Calculated properties

crystal, space group, system, functional, result
Ba2RuNbO6, #225, -, PBEsol+DMFT, maximum PM-phase persistent d-shell moment 0.841 μ_B; maximum instantaneous local moment of a d shell 1.405 μ_B
HfTiCo2B6, C2/m, 2 + 2 superlattice, PET-OMat-S (machine-learned potential), G_H 192.9 GPa; aggregate Young's modulus Y (VRH) 462.5 GPa; ν_VRH 0.199; aggregate compressional wave velocity V_P 8.128 km s⁻¹; transverse acoustic velocity v_T in polycrystalline form 4.983 km s⁻¹; Debye temperature Θ_D from the average sound velocity 794.9 K